First-principles data

Task: estimate the r2SCAN meta-GGA result for an ordered alloy with Rh substituting for 1 of 16 Cu atoms in copper in Fm-3m (neutral Cu15Rh cell of symmetry Im-3m, in tension along [110], other stresses relaxed).
Answer: volume change (at 10% tensile strain) 1.5 %

Task: estimate the r2SCAN meta-GGA result for cadmium(II) selenide in P63mc (wurtzite structure, in tension along [0001], other stresses relaxed).
Answer: volume change (at 1% tensile strain) 0.3 %, volume change (at 2.5% tensile strain) 0.9 %, volume change (at 5% tensile strain) 1.9 %, volume change (at 7.5% tensile strain) 2.9 %, volume change (at 10% tensile strain) 4.1 % and volume change (at 12.5% tensile strain) 5.4 %

Task: estimate the r2SCAN meta-GGA result for elemental ruthenium in Fm-3m (in biaxial tension in (110), equal strains in the plane, free along its normal) (remark: past the first instability in r2SCAN).
Answer: volume change (at 4% biaxial strain) 6.0 %, volume change (at 6% biaxial strain) 9.1 %, volume change (at 8% biaxial strain) 12.3 %, volume change (at 10% biaxial strain) 15.5 %, volume change (at 12% biaxial strain) 18.5 % and volume change (at 14% biaxial strain) 21.5 %

Q: What does r2SCAN meta-GGA give for Pd2Si in P-62m (Fe2P-type structure, in shear on (01-10) along [0001], other stresses relaxed) (remark: past the first instability in r2SCAN)?
A: The volume change (at 10.5% shear strain) is 0.8 %, the volume change (at 14% shear strain) is 1.5 %, the volume change (at 15.8% shear strain) is 1.9 %, the volume change (at 16.7% shear strain) is 2.1 %, the volume change (at 17.5% shear strain) is 2.3 % and the volume change (at 17.9% shear strain) is 2.9 %.

Q: What does r2SCAN meta-GGA give for NbN in Fm-3m (under a constant hydrostatic pressure of 8 GPa, in tension along [100], other stresses relaxed, stress and strain counted from the hydrostatic state) (remark: in r2SCAN the structure is unstable, or nearly so, even before it's strained)?
A: The volume change (at 1% tensile strain) is 0.7 %, the volume change (at 2.5% tensile strain) is 1.6 %, the volume change (at 5% tensile strain) is 3.3 %, the volume change (at 7.5% tensile strain) is 4.8 %, the volume change (at 10% tensile strain) is 6.4 % and the volume change (at 12.5% tensile strain) is 7.9 %.

Q: What does r2SCAN meta-GGA give for TiAl3 in I4/mmm (D022 structure, in tension along [001], other stresses relaxed)?
A: The volume change (at 15% tensile strain) is 12.1 %, the volume change (at 17.5% tensile strain) is 14.4 % and the volume change (at 20% tensile strain) is 16.7 %.

Task: estimate the r2SCAN meta-GGA result for tungsten monocarbide in P-6m2 (WC-type structure, under a constant hydrostatic pressure of 8 GPa, in tension along [0001], other stresses relaxed, stress and strain counted from the hydrostatic state) (remark: past the first instability in r2SCAN).
Answer: volume change (at 30% tensile strain) 18.1 %, volume change (at 32.5% tensile strain) 19.4 % and volume change (at 35% tensile strain) 20.4 %

Task: estimate the r2SCAN meta-GGA result for tantalum trialuminide in I4/mmm (D022 structure, under a constant hydrostatic pressure of 8 GPa, in tension along [100], other stresses relaxed, stress and strain counted from the hydrostatic state).
Answer: volume change (at 1% tensile strain) 0.5 %, volume change (at 2.5% tensile strain) 1.3 %, volume change (at 5% tensile strain) 2.6 %, volume change (at 7.5% tensile strain) 4.0 %, volume change (at 10% tensile strain) 5.4 % and volume change (at 12.5% tensile strain) 6.6 %